Calculations on an ordered monolayer of the phosphonic acid C2H7O3P (R-PO(OH)2 → RPO3H* + ½ H2, R = ethyl) on bare (110) surface of RuAl (3.99 × 10¹⁴ molecules/cm², 1 per cell) with optB88-vdW on rev-vdW-DF2 geometries (remark: this kind of calculation missed its lab check; r2SCAN+rVV10's magnetism here may be an artefact; such changes were mostly too negative; noisy by about 0.05 eV) yield a work function change upon coating of -1.16 eV.
Calculations on an ordered monolayer of the thiol C10H5F17S (R-SH → RS* + ½ H2, R = 1H,1H,2H,2H-perfluorodecyl) on bare Ti(0001) (2.69 molecules per nm², 1 per cell) with BEEF-vdW on rev-vdW-DF2 geometries (remark: this kind of calculation missed its lab check; r2SCAN+rVV10's magnetism here may be an artefact; such changes were mostly too negative; without spin, though the layer may be magnetic) yield a work function change upon coating of -0.80 eV.
With r2SCAN+rVV10 on rev-vdW-DF2 geometries, we obtain for an ordered monolayer of the thiol C6HF5S (R-SH → RS* + ½ H2, R = pentafluorophenyl) on bare (100)-oriented copper surface (3.16 × 10¹⁴ molecules/cm², 2 per cell) (remark: this kind of calculation missed its lab check; without the metal adatoms that real thiolates bind; such changes were mostly too negative) a work function change upon coating of 0.24 eV.
With BEEF-vdW on rev-vdW-DF2 geometries, we obtain for an ordered monolayer of the phosphonic acid C12H27O3P (R-PO(OH)2 → RPO3H* + H*, R = dodecyl, H* on a surface anion) on (001) face of bare monoclinic ZrO2 (3.73 × 10¹⁴ molecules/cm², 1 per cell) (remark: this kind of calculation missed its lab check; such changes were mostly too negative; the surface may rebuild to a lower form; includes a rearrangement of the surface) a ΔΦ (vacuum level shift, no band bending) of -1.22 eV.
With rev-vdW-DF2, we obtain for an ordered monolayer of the alcohol C8H18O (R-OH → RO* + H*, R = octyl, H* on a surface anion) on bare β-Ga2O3(010) (4.37 molecules per nm², 3 per cell) (remark: this kind of calculation missed its lab check; such changes were mostly too negative) a ΔΦ (vacuum level shift, no band bending) of -1.74 eV.
Calculations on an ordered monolayer of the amine C18H39N (R-NH2 → RNH2*, R = octadecyl) on bare AlN(10-10) (2.59 molecules per nm², 2 per cell) with r2SCAN+rVV10 on rev-vdW-DF2 geometries (remark: this kind of calculation missed its lab check; such changes were mostly too negative; protons moved, so the layer isn't quite the equation's product) yield a ΔΦ (vacuum level shift, no band bending) of -0.89 eV.
Calculations on an ordered monolayer of the phosphonic acid C7H9O3P (R-PO(OH)2 → RPO3H* + H*, R = benzyl, H* on a surface anion) on (001) face of bare monoclinic HfO2 (2.53 × 10¹⁴ molecules/cm², 2 per cell) with rev-vdW-DF2 (remark: this kind of calculation missed its lab check; such changes were mostly too negative; the surface may rebuild to a lower form; protons moved, so the layer isn't quite the equation's product; includes a rearrangement of the surface) yield a ΔΦ (vacuum level shift, no band bending) of -1.85 eV.
Calculations on an ordered monolayer of the alcohol C12H26O (R-OH → RO* + H*, R = dodecyl, H* on a surface anion) on bare (100) surface of MgO (3.25 × 10¹⁴ molecules/cm², 2 per cell) with BEEF-vdW on rev-vdW-DF2 geometries (remark: this kind of calculation missed its lab check; such changes were mostly too negative; protons moved, so the layer isn't quite the equation's product) yield a ΔΦ (vacuum level shift, no band bending) of 0.09 eV.
With optB88-vdW on rev-vdW-DF2 geometries, we obtain for an ordered monolayer of the alkyne C12H5F17 (R-C≡CH → RCC* + ½ H2, R = 1H,1H,2H,2H-perfluorodecyl) on bare (111)-oriented platinum surface (3 × 10¹⁴ molecules/cm², 1 per cell) (remark: this kind of calculation missed its lab check; such changes were mostly too negative; noisy by about 0.05 eV) a work function change upon coating of -0.46 eV.
With rev-vdW-DF2, we obtain for an ordered monolayer of the amine C4H11N (R-NH2 → RNH2*, R = butyl) on clean Ta-terminated θ-TaN(0001) (5.38 × 10¹⁴ molecules/cm², 2 per cell) (remark: this kind of calculation missed its lab check; such changes were mostly too negative) a work function change upon coating of -3.14 eV.
With optB88-vdW on rev-vdW-DF2 geometries, we obtain for an ordered monolayer of the carboxylic acid C9H18O2 (R-COOH → RCOO* + ½ H2, R = octyl) on bare (110) surface of NiAl (4.33 × 10¹⁴ molecules/cm², 1 per cell) (remark: this kind of calculation missed its lab check; such changes were mostly too negative; noisy by about 0.05 eV) a work function change upon coating of -1.80 eV.
With rev-vdW-DF2, we obtain for an ordered monolayer of the carboxylic acid C11H5F17O2 (R-COOH → RCOO* + ½ H2, R = 1H,1H,2H,2H-perfluorodecyl) on bare (0001)-oriented cobalt surface (3.17 × 10¹⁴ molecules/cm², 1 per cell) (remark: this kind of calculation missed its lab check; such changes were mostly too negative) a work function change upon coating of 0.48 eV.
Calculations on an ordered monolayer of the amine C12H27N (R-NH2 → RNH2*, R = dodecyl) on bare Ag(111) (5.56 molecules per nm², 2 per cell) with optB88-vdW on rev-vdW-DF2 geometries (remark: this kind of calculation missed its lab check; such changes were mostly too negative; noisy by about 0.05 eV; not every molecule is bonded to the surface) yield a work function change upon coating of -1.77 eV.
Calculations on an ordered monolayer of the carboxylic acid C11H5F17O2 (R-COOH → RCOO* + ½ H2, R = 1H,1H,2H,2H-perfluorodecyl) on bare (111)-oriented aluminum surface (3.63 × 10¹⁴ molecules/cm², 1 per cell) with r2SCAN+rVV10 on rev-vdW-DF2 geometries (remark: this kind of calculation missed its lab check; such changes were mostly too negative; a thicker slab binds a little more weakly) yield a work function change upon coating of 0.32 eV.
Calculations on an ordered monolayer of the phosphonic acid C2H7O3P (R-PO(OH)2 → RPO3H* + ½ H2, R = ethyl) on bare (110)-oriented tantalum surface (5.21 × 10¹⁴ molecules/cm², 2 per cell) with r2SCAN+rVV10 on rev-vdW-DF2 geometries (remark: this kind of calculation missed its lab check; such changes were mostly too negative) yield a work function change upon coating of -3.04 eV.
With rev-vdW-DF2, we obtain for an ordered monolayer of the sulfonic acid C6H6O3S (R-SO3H → RSO3* + H*, R = phenyl, H* on a surface anion) on bare GaN(10-10) (3.04 molecules per nm², 1 per cell) (remark: this kind of calculation missed its lab check; such changes were mostly too negative) a ΔΦ (vacuum level shift, no band bending) of -1.23 eV.
With rev-vdW-DF2, we obtain for an ordered monolayer of the phosphonic acid C4H11O3P (R-PO(OH)2 → RPO3H* + H*, R = butyl, H* on a surface anion) on bare tetragonal SrTiO3(001), SrO-ended (3.3 molecules per nm², 1 per cell) (remark: this kind of calculation missed its lab check; such changes were mostly too negative; protons moved, so the layer isn't quite the equation's product) a ΔΦ (vacuum level shift, no band bending) of 2.69 eV.
With optB88-vdW on rev-vdW-DF2 geometries, we obtain for an ordered monolayer of the thiol C11H22S (R-SH → RS* + ½ H2, R = undec-10-enyl) on bare Ni(111) (4.81 molecules per nm², 1 per cell) (remark: this kind of calculation missed its lab check; such changes were mostly too negative; noisy by about 0.05 eV) a work function change upon coating of -1.72 eV.
Calculations on an ordered monolayer of the thiol C11H22S (R-SH → RS* + H*, R = undec-10-enyl, H* on a surface anion) on uncoated rutile-phase TiO2(110) (2.61 × 10¹⁴ molecules/cm², 1 per cell) with optB88-vdW on rev-vdW-DF2 geometries (remark: this kind of calculation missed its lab check; sensitive to the slab's thickness; such changes were mostly too negative; protons moved, so the layer isn't quite the equation's product) yield a ΔΦ (vacuum level shift, no band bending) of -1.21 eV.
With r2SCAN+rVV10 on rev-vdW-DF2 geometries, we obtain for an ordered monolayer of the phosphonic acid C12H27O3P (R-PO(OH)2 → RPO3H* + H*, R = dodecyl, H* on a surface anion) on uncoated rutile-phase GeO2(110) (4.2 × 10¹⁴ molecules/cm², 3 per cell) (remark: this kind of calculation missed its lab check; sensitive to the slab's thickness; such changes were mostly too negative; not every molecule is bonded to the surface; a proton has passed between the heads, so the equation gives their average form) a ΔΦ (vacuum level shift, no band bending) of -2.08 eV.
Calculations on an ordered monolayer of the alcohol C4H10O (R-OH → RO* + ½ H2, R = butyl) on bare (111)-oriented gold surface (4.58 × 10¹⁴ molecules/cm², 1 per cell) with BEEF-vdW on rev-vdW-DF2 geometries (remark: this kind of calculation missed its lab check; such changes were mostly too negative; without the herringbone reconstruction) yield a work function change upon coating of -0.69 eV.
With rev-vdW-DF2, we obtain for an ordered monolayer of the alcohol C12H26O (R-OH → RO* + ½ H2, R = dodecyl) on bare Rh(111) (4.6 molecules per nm², 2 per cell) (remark: this kind of calculation missed its lab check; such changes were mostly too negative) a work function change upon coating of -1.84 eV.
Calculations on an ordered monolayer of the aminosilane C10H17NSi (O-H* + R-SiMe2(NMe2) → O-SiMe2R* + HNMe2, R = phenyl) on hydroxylated wurtzite ZnO(0001), with 5.6 bridging OH per nm² (2.77 × 10¹⁴ molecules/cm², 2 per cell) with BEEF-vdW on rev-vdW-DF2 geometries (remark: this kind of calculation missed its lab check; the polar slab has an unscreened field; such changes were mostly too negative; includes a rearrangement of the surface) yield a ΔΦ (vacuum level shift, no band bending) of 1.22 eV.
With BEEF-vdW on rev-vdW-DF2 geometries, we obtain for an ordered monolayer of the silanetriol C11H26O4Si (O-H* + R-Si(OH)3 → O-Si(OH)2R* + H2O, R = 11-hydroxyundecyl) on 4H-SiC(0001) slab whose top Si atoms each carry one OH (4.07 × 10¹⁴ molecules/cm², 1 per cell) (remark: this kind of calculation missed its lab check; on the hexagonally stacked one of this polytype's two terraces; such changes were mostly too negative; the silanes aren't cross-linked; the uncoated slab has two close forms, which differ in work function) a ΔΦ (vacuum level shift, no band bending) of 0.72 eV.